Relaxed structures from a DFT study of Cu on Ga's site at the Ga core of the Frank partial of vacancy type in GaAs (F-43m)

They can include metastable forms and reference structures, such as a clean host or a free molecule. Learned potentials proposed many of the starting structures, and made any amorphous part.

The defect in the dipole's cell (As308CuGa307), relaxed in r2SCAN:
616
Lattice="21.3215 -21.2769 -1.8854 20.0624 21.2769 1.9412 0 0 16.0337" pbc="T T T"
Ga 26.287 -11.046 0.028
As 26.291 -8.589 0.033
Ga 28.535 -7.611 0.005
As 33.067 -7.459 0.031
Ga 7.866 -6.63 0.044
As 28.509 -5.2 0.018
Ga 24.011 -4.564 0.047
As 7.918 -4.162 0.032
Ga 30.55 -3.865 0.035
As 35.272 -3.737 0.047
Ga 10.283 -3.608 -0.031
Ga 3.35 -2.952 0.03
As 24.107 -2.139 0.045
Ga 29.519 -1.69 0.004
Ga 26.347 -1.197 0.044
As 3.492 -0.468 0.042
As 37.688 -0.356 0.045
As 19.095 -18.345 0.089
Ga 21.484 -17.582 0.093
As 21.576 -15.12 0.072
Ga 23.935 -14.342 0.06
Ga 16.936 -14.106 0.076
As 23.966 -11.88 0.05
As 16.995 -11.64 0.071
Ga 19.342 -10.956 0.065
Ga 12.428 -10.398 0.078
As 19.377 -8.506 0.064
As 12.447 -7.941 0.09
Ga 21.7 -7.766 0.054
Ga 14.817 -7.387 0.06
Ga 35.27 -6.265 0.05
As 21.709 -5.323 0.057
As 14.855 -4.954 0.062
Ga 17.204 -4.327 0.068
Ga 37.63 -2.854 0.054
As 17.264 -1.908 0.09
Ga 19.584 -1.173 0.067
Ga 12.715 -0.591 0.095
Ga 14.983 2.117 0.215
As 12.626 1.741 0.866
Ga 9.473 7.566 1.786
As 7.359 6.182 1.938
As 14.099 7.653 1.923
As 9.533 10.025 1.875
As 16.31 11.023 1.949
Ga 11.686 11.33 1.912
Ga 27.457 -14.294 2.034
As 27.473 -11.793 2.04
Ga 29.685 -10.625 2.013
As 29.758 -8.162 2.028
Ga 25.151 -7.779 2.043
Ga 31.89 -6.786 2.038
As 25.155 -5.331 2.047
Ga 27.41 -4.394 2.029
As 31.881 -4.276 2.038
As 4.504 -3.827 2.033
Ga 6.894 -3.159 2.034
Ga 34.045 -2.938 2.044
As 27.733 -1.964 2.037
Ga 23.008 -1.252 2.047
As 7.172 -0.647 2.023
As 34.034 -0.307 2.032
Ga 4.809 0.32 2.021
Ga 38.935 0.452 2.048
Ga 31.83 0.993 2.011
Ga 18.568 2.092 2.047
As 4.968 2.82 2.01
As 32.137 3.474 2.016
Ga 7.378 3.607 2.019
Ga 34.524 4.027 2.019
As 25.293 4.371 2.025
As 18.562 4.521 2.038
Ga 27.634 4.939 2.018
Ga 20.855 5.294 2.013
As 34.641 6.515 2.013
As 27.717 7.374 2.005
As 20.857 7.737 1.989
Ga 30.094 7.871 2.009
Ga 23.167 8.488 1.993
Ga 16.345 8.581 1.96
As 30.122 10.33 1.999
As 23.188 10.932 1.982
Ga 25.526 11.619 1.991
Ga 18.616 11.864 1.962
As 25.562 14.065 1.979
As 18.636 14.321 1.954
Ga 20.975 15.108 1.965
As 21.041 17.568 1.958
As 22.673 -18.408 2.102
Ga 17.925 -17.494 2.092
As 25.114 -15.15 2.067
As 18.054 -15.015 2.08
Ga 20.416 -14.282 2.077
As 20.475 -11.819 2.068
As 13.543 -11.333 2.071
Ga 22.812 -11.052 2.057
Ga 15.896 -10.717 2.075
As 22.84 -8.596 2.055
As 15.922 -8.266 2.076
As 8.96 -7.558 2.055
Ga 18.27 -7.626 2.069
Ga 11.31 -6.956 2.065
As 18.299 -5.189 2.074
As 11.329 -4.471 2.071
Ga 20.614 -4.458 2.062
Ga 13.74 -4.11 2.068
As 20.699 -2.022 2.065
As 13.72 -1.716 2.076
Ga 16.099 -1.074 2.081
As 22.993 1.175 2.065
As 16.292 1.317 2.084
Ga 25.294 1.964 2.078
Ga 14.007 5.259 2.125
As 11.581 4.744 2.535
As 12.768 1.501 3.384
As 10.854 6.881 3.66
Ga 12.903 8.274 3.906
As 12.893 10.707 3.923
As 15.146 14.246 3.942
As 17.497 17.597 3.947
As 19.957 20.878 3.947
Ga 26.274 -11.049 4.046
As 26.283 -8.591 4.049
As 12.448 -7.933 4.045
Ga 28.514 -7.59 4.028
As 33.073 -7.472 4.04
As 28.501 -5.193 4.039
Ga 30.553 -3.879 4.044
As 35.274 -3.739 4.046
Ga 3.35 -2.954 4.028
Ga 29.528 -1.703 4.005
Ga 26.37 -1.235 4.045
As 3.495 -0.471 4
As 37.692 -0.355 4.05
Ga 1.152 0.397 3.995
As 30.524 0.493 4.037
Ga 35.338 0.513 4.03
Ga 15.067 2.113 4.021
As 8.564 2.616 4.045
As 35.603 3.045 4.029
Ga 3.745 3.65 3.996
As 28.73 4.123 4.038
As 21.923 4.452 4.038
Ga 31.114 4.483 4.036
Ga 24.226 5.203 4.043
Ga 17.45 5.344 4.041
As 31.205 6.942 4.016
Ga 33.568 7.483 4.02
As 24.271 7.633 4.003
As 17.448 7.777 3.985
Ga 26.609 8.287 3.988
Ga 19.744 8.583 3.993
As 26.64 10.721 3.987
As 19.751 11.033 3.973
Ga 29.014 11.258 4
Ga 15.133 11.768 3.952
Ga 22.075 11.804 3.982
As 22.118 14.261 3.972
Ga 24.471 14.978 3.984
Ga 17.464 15.127 3.955
Ga 19.865 18.4 3.956
As 19.095 -18.346 4.101
Ga 21.485 -17.586 4.107
As 21.574 -15.123 4.085
Ga 23.932 -14.347 4.075
Ga 16.936 -14.109 4.082
As 23.958 -11.884 4.064
As 16.997 -11.643 4.075
Ga 19.343 -10.954 4.073
Ga 12.433 -10.388 4.06
As 19.38 -8.505 4.071
Ga 21.703 -7.762 4.061
Ga 14.813 -7.369 4.085
Ga 7.858 -6.628 4.059
Ga 35.273 -6.267 4.056
As 21.715 -5.317 4.063
As 14.842 -4.932 4.096
Ga 24.017 -4.553 4.05
Ga 17.193 -4.326 4.078
As 7.903 -4.155 4.063
Ga 37.63 -2.853 4.061
As 24.109 -2.12 4.055
As 17.255 -1.908 4.068
Ga 19.569 -1.169 4.058
Ga 12.719 -0.782 4.135
Ga 8.249 0.116 4.148
As 26.406 1.144 4.064
As 19.566 1.261 4.096
Ga 21.86 2.018 4.057
As 15.187 4.505 4.085
Ga 10.272 -3.633 4.177
Ga 11.044 3.092 4.251
As 10.36 -1.214 4.816
Ga 28.617 1.835 4.798
Ga 9.56 7.324 5.785
As 9.598 9.873 5.83
As 7.348 6.144 5.9
As 14.001 7.518 5.94
Ga 11.686 11.307 5.924
Ga 27.492 -14.317 6.048
As 27.488 -11.812 6.036
Ga 29.716 -10.675 5.957
As 29.774 -8.198 6.003
Ga 31.891 -6.789 6.037
Ga 27.41 -4.389 6.046
As 31.888 -4.276 6.045
As 4.468 -3.841 6.041
As 27.748 -1.962 6.044
As 34.115 -0.341 6.048
Ga 4.662 0.34 6.03
Ga 31.926 0.87 6.038
Ga 25.223 1.912 6.036
As 4.952 2.821 5.999
As 32.143 3.412 6.028
Ga 7.379 3.599 6.016
Ga 34.515 4.02 6.034
As 25.341 4.344 6.027
Ga 27.668 5.064 6.023
Ga 20.819 5.295 6.042
As 34.641 6.509 6.026
As 27.706 7.463 6.01
As 20.862 7.737 5.998
Ga 30.101 7.888 6.014
Ga 16.258 8.51 5.981
Ga 23.17 8.492 6.002
As 30.129 10.342 6.007
As 23.187 10.933 5.989
As 16.285 10.974 5.962
Ga 25.531 11.596 5.996
Ga 18.594 11.84 5.975
As 25.561 14.049 5.99
As 18.625 14.305 5.963
Ga 20.966 15.1 5.972
As 21.038 17.563 5.962
As 22.685 -18.407 6.114
Ga 17.922 -17.493 6.103
As 25.133 -15.152 6.075
As 18.051 -15.013 6.09
Ga 20.412 -14.281 6.087
As 20.472 -11.818 6.078
As 13.533 -11.313 6.077
Ga 22.808 -11.049 6.068
Ga 15.894 -10.73 6.079
As 22.838 -8.592 6.065
As 15.924 -8.285 6.077
Ga 25.148 -7.771 6.052
As 8.972 -7.566 6.061
Ga 18.268 -7.63 6.075
Ga 11.357 -7.086 6.077
As 25.153 -5.322 6.054
As 18.294 -5.196 6.078
As 11.412 -4.658 6.084
Ga 20.608 -4.463 6.066
Ga 13.748 -4.008 6.102
Ga 6.836 -3.16 6.064
Ga 34.066 -2.956 6.053
As 20.669 -2.03 6.069
As 13.864 -1.565 6.144
Ga 22.981 -1.263 6.056
Ga 16.215 -1.034 6.089
As 6.924 -0.631 6.083
Ga 38.942 0.451 6.059
As 22.947 1.164 6.052
As 16.067 1.368 6.136
Ga 18.394 2.11 6.082
As 18.519 4.535 6.071
Ga 13.915 5.069 6.076
As 12.123 3.426 6.389
As 10.39 -1.177 7.343
Ga 28.618 1.836 7.269
As 10.707 6.86 7.842
Ga 12.836 8.197 7.936
As 12.875 10.659 7.935
Ga 26.287 -11.05 8.044
As 26.292 -8.594 8.048
Ga 28.538 -7.624 8.022
As 28.515 -5.217 8.036
As 7.918 -4.161 8.048
Ga 30.556 -3.883 8.048
Ga 10.283 -3.608 7.985
Ga 3.35 -2.951 8.047
Ga 26.368 -1.229 8.034
Ga 8.335 0.212 7.963
Ga 1.15 0.398 8.035
As 30.523 0.493 8.035
As 26.407 1.149 8.008
As 8.59 2.823 8.045
As 35.602 3.042 8.04
Ga 3.766 3.65 8.005
As 28.729 4.129 8.013
As 21.931 4.449 8.04
Ga 31.115 4.483 8.017
Ga 24.232 5.201 8.013
As 31.204 6.943 8.017
Ga 33.564 7.497 8.023
As 24.268 7.631 8.009
As 17.457 7.777 7.985
Ga 26.607 8.283 8.03
Ga 19.751 8.581 7.996
As 26.636 10.716 8.01
As 19.752 11.03 7.982
Ga 29.008 11.255 8.009
Ga 15.112 11.753 7.957
Ga 22.074 11.8 7.99
As 15.139 14.24 7.951
As 22.109 14.254 7.98
Ga 24.458 14.968 7.986
Ga 17.46 15.125 7.963
As 17.498 17.598 7.955
Ga 19.871 18.403 7.965
As 19.981 20.881 7.956
As 19.095 -18.346 8.108
Ga 21.484 -17.583 8.11
As 21.576 -15.121 8.089
Ga 23.935 -14.343 8.077
Ga 16.936 -14.105 8.094
As 23.966 -11.881 8.067
As 16.996 -11.639 8.087
Ga 19.342 -10.953 8.082
Ga 12.426 -10.4 8.093
As 19.378 -8.504 8.079
As 12.445 -7.944 8.106
Ga 21.701 -7.76 8.07
As 33.067 -7.459 8.05
Ga 14.814 -7.389 8.076
Ga 7.866 -6.63 8.059
Ga 35.271 -6.265 8.069
As 21.712 -5.316 8.07
As 14.851 -4.958 8.078
Ga 24.013 -4.551 8.058
Ga 17.197 -4.329 8.084
As 35.274 -3.738 8.068
Ga 37.631 -2.854 8.073
As 24.108 -2.118 8.056
As 17.256 -1.911 8.107
Ga 29.53 -1.706 8.052
Ga 19.571 -1.176 8.086
Ga 12.715 -0.589 8.114
As 3.49 -0.467 8.059
As 37.693 -0.357 8.068
Ga 35.339 0.512 8.065
As 19.574 1.255 8.053
Ga 21.866 2.015 8.052
As 15.131 4.521 8.123
Ga 17.408 5.347 8.085
Ga 14.989 2.118 8.245
Ga 10.739 4.356 8.158
As 12.631 1.74 8.896
Ga 9.474 7.564 9.804
As 14.099 7.652 9.942
As 9.533 10.023 9.893
Ga 11.686 11.329 9.929
Ga 29.685 -10.626 10.032
As 29.758 -8.163 10.05
Ga 27.412 -4.395 10.038
As 4.504 -3.827 10.049
As 27.736 -1.967 10.034
As 7.172 -0.647 10.04
Ga 4.809 0.32 10.038
As 22.998 1.174 10.043
Ga 25.301 1.96 9.998
As 4.968 2.819 10.027
As 32.137 3.474 10.04
Ga 7.378 3.607 10.035
Ga 34.524 4.027 10.043
As 25.294 4.369 10.035
Ga 27.635 4.938 10.034
As 7.36 6.181 9.956
As 34.641 6.515 10.029
As 27.717 7.373 10.018
As 20.858 7.738 10.013
Ga 30.094 7.87 10.021
Ga 23.168 8.488 10.015
Ga 16.345 8.581 9.982
As 30.121 10.328 10.015
As 23.188 10.932 9.997
As 16.31 11.023 9.967
Ga 25.526 11.619 10.001
Ga 18.615 11.865 9.982
As 25.562 14.065 9.992
As 18.635 14.322 9.972
Ga 20.974 15.108 9.983
As 21.04 17.568 9.975
As 22.674 -18.408 10.119
Ga 17.925 -17.495 10.111
As 25.115 -15.151 10.084
As 18.053 -15.016 10.098
Ga 20.416 -14.283 10.095
Ga 27.458 -14.294 10.052
As 20.474 -11.82 10.085
As 27.473 -11.793 10.057
As 13.539 -11.338 10.087
Ga 22.812 -11.052 10.073
Ga 15.893 -10.721 10.09
As 22.84 -8.596 10.07
As 15.921 -8.269 10.091
Ga 25.152 -7.779 10.054
As 8.962 -7.554 10.071
Ga 18.269 -7.628 10.084
Ga 11.312 -6.954 10.08
Ga 31.889 -6.786 10.058
As 25.155 -5.331 10.054
As 18.299 -5.19 10.087
As 11.331 -4.469 10.087
Ga 20.614 -4.459 10.076
As 31.88 -4.276 10.058
Ga 13.742 -4.11 10.084
Ga 6.894 -3.16 10.05
Ga 34.044 -2.938 10.065
As 20.7 -2.023 10.078
As 13.722 -1.715 10.094
Ga 23.009 -1.253 10.068
Ga 16.102 -1.073 10.101
As 34.034 -0.307 10.063
Ga 38.935 0.452 10.07
Ga 31.831 0.993 10.06
As 16.296 1.317 10.125
Ga 18.573 2.093 10.099
As 18.563 4.521 10.068
Ga 14.007 5.259 10.147
Ga 20.857 5.295 10.056
As 11.58 4.743 10.552
As 12.769 1.501 11.412
As 10.853 6.879 11.679
Ga 12.901 8.276 11.923
As 12.892 10.708 11.941
Ga 28.511 -7.579 12.046
Ga 3.351 -2.955 12.045
Ga 29.516 -1.688 12.05
Ga 26.354 -1.199 12.03
As 3.497 -0.472 12.018
Ga 1.154 0.397 12.013
As 26.276 1.158 12.025
As 35.602 3.043 12.05
Ga 3.746 3.65 12.012
As 31.193 6.934 12.032
Ga 33.561 7.475 12.035
As 24.278 7.63 12.015
As 17.449 7.778 12.005
Ga 26.608 8.302 11.999
Ga 19.747 8.583 12.018
As 26.642 10.733 11.999
As 19.753 11.033 11.992
Ga 29.017 11.263 12.015
Ga 15.132 11.769 11.97
Ga 22.077 11.802 12
As 15.146 14.247 11.961
As 22.119 14.259 11.989
Ga 24.472 14.977 11.999
Ga 17.464 15.128 11.974
As 17.497 17.598 11.966
Ga 19.865 18.4 11.975
As 19.957 20.877 11.967
As 19.097 -18.347 12.118
Ga 21.486 -17.586 12.123
As 21.575 -15.123 12.102
Ga 23.932 -14.346 12.091
Ga 16.934 -14.11 12.099
As 23.959 -11.882 12.08
As 16.994 -11.645 12.092
Ga 19.342 -10.957 12.089
Ga 26.274 -11.046 12.062
Ga 12.439 -10.383 12.077
As 26.282 -8.587 12.063
As 19.378 -8.507 12.087
As 12.452 -7.927 12.062
Ga 21.702 -7.767 12.076
As 33.072 -7.471 12.059
Ga 14.818 -7.366 12.101
Ga 7.859 -6.626 12.076
Ga 35.271 -6.266 12.075
As 21.713 -5.324 12.076
As 28.495 -5.179 12.058
As 14.848 -4.928 12.112
Ga 24.016 -4.565 12.061
Ga 17.202 -4.324 12.094
As 7.904 -4.154 12.08
Ga 30.548 -3.862 12.058
As 35.271 -3.737 12.067
Ga 37.629 -2.852 12.08
As 24.111 -2.14 12.066
As 17.266 -1.904 12.086
Ga 19.586 -1.168 12.076
As 37.687 -0.355 12.073
As 30.445 0.535 12.063
Ga 35.329 0.511 12.057
As 19.639 1.261 12.13
Ga 21.976 2.003 12.104
Ga 15.068 2.113 12.052
As 8.562 2.615 12.062
As 28.697 4.149 12.075
As 21.962 4.442 12.064
As 15.187 4.505 12.108
Ga 31.097 4.47 12.056
Ga 24.277 5.195 12.098
Ga 17.451 5.344 12.067
Ga 10.273 -3.633 12.194
Ga 12.72 -0.784 12.153
Ga 8.25 0.116 12.164
Ga 11.04 3.092 12.269
As 10.361 -1.215 12.832
Ga 28.47 1.856 12.802
Ga 9.559 7.325 13.803
As 9.598 9.874 13.849
As 7.348 6.145 13.918
Ga 11.686 11.309 13.942
Ga 29.714 -10.669 13.974
As 29.771 -8.19 14.021
Ga 4.664 0.34 14.047
As 4.952 2.821 14.016
As 32.136 3.417 14.045
Ga 7.378 3.599 14.034
As 25.359 4.257 14.046
Ga 27.623 5.126 14.04
As 34.637 6.508 14.043
As 14 7.522 13.956
As 27.712 7.513 14.028
As 20.872 7.728 14.015
Ga 30.109 7.898 14.031
Ga 16.257 8.513 13.998
Ga 23.181 8.487 14.019
As 30.135 10.353 14.024
As 23.191 10.93 14.005
As 16.286 10.977 13.979
Ga 25.532 11.599 14.012
Ga 18.595 11.842 13.991
As 25.562 14.051 14.006
As 18.626 14.305 13.98
Ga 20.968 15.099 13.989
As 21.039 17.562 13.979
As 22.686 -18.407 14.131
Ga 17.923 -17.494 14.118
As 25.133 -15.151 14.092
As 18.05 -15.014 14.106
Ga 20.412 -14.282 14.103
Ga 27.492 -14.314 14.065
As 20.472 -11.819 14.095
As 27.488 -11.809 14.053
As 13.529 -11.316 14.095
Ga 22.808 -11.049 14.084
Ga 15.893 -10.733 14.097
As 22.839 -8.593 14.082
As 15.923 -8.286 14.094
Ga 25.148 -7.771 14.069
As 8.976 -7.561 14.078
Ga 18.27 -7.633 14.093
Ga 11.362 -7.082 14.095
Ga 31.888 -6.783 14.055
As 25.15 -5.323 14.071
As 18.298 -5.196 14.095
As 11.417 -4.654 14.101
Ga 20.617 -4.468 14.084
Ga 27.398 -4.364 14.063
As 31.878 -4.272 14.063
Ga 13.755 -4.006 14.119
As 4.468 -3.842 14.058
Ga 6.837 -3.161 14.081
Ga 34.054 -2.953 14.071
As 20.678 -2.033 14.086
As 27.719 -1.93 14.062
Ga 23 -1.271 14.073
Ga 16.224 -1.034 14.106
As 6.926 -0.632 14.101
As 34.073 -0.333 14.065
Ga 38.944 0.45 14.076
Ga 31.866 0.887 14.055
As 23.145 1.135 14.072
Cu 25.364 1.912 14.052
Ga 18.433 2.105 14.098
Ga 34.512 4.02 14.051
As 18.534 4.532 14.087
Ga 13.91 5.074 14.092
Ga 20.842 5.28 14.059
As 13.87 -1.561 14.16
As 16.094 1.368 14.154
As 12.117 3.432 14.405
Ga 28.467 1.86 15.293
As 10.391 -1.179 15.36
As 10.707 6.862 15.859
Ga 8.336 0.212 15.981
As 30.44 0.536 16.043
Ga 21.971 1.999 16.036
Ga 3.767 3.65 16.022
As 28.696 4.154 16.011
As 21.967 4.439 16.049
Ga 31.097 4.471 16.031
Ga 24.279 5.193 15.992
As 31.193 6.936 16.035
Ga 33.558 7.49 16.042
As 24.275 7.629 16.03
As 17.458 7.777 15.997
Ga 12.835 8.198 15.953
Ga 19.754 8.58 16.005
As 12.875 10.66 15.952
As 26.639 10.729 16.032
As 19.753 11.029 15.996
Ga 29.011 11.261 16.028
Ga 15.112 11.754 15.973
Ga 22.076 11.798 16.006
As 15.14 14.241 15.968
As 22.11 14.252 15.997
Ga 24.459 14.966 16.004
Ga 17.461 15.126 15.98
As 17.498 17.598 15.972
Ga 19.872 18.403 15.981
As 19.983 20.881 15.973
Ga 1.152 0.398 16.051
Ga 35.33 0.509 16.072
As 26.272 1.163 16.084
As 19.639 1.256 16.055
As 8.589 2.823 16.062
As 35.602 3.041 16.053
As 15.129 4.521 16.134
Ga 17.407 5.347 16.093
Ga 26.606 8.299 16.053
Ga 10.736 4.358 16.177
